formula	space group	method	reciprocal of the direction-averaged inverse hole effective mass [mₑ]
Ga₆PAs₅	P3m1	PBEsol+D3(BJ)	0.092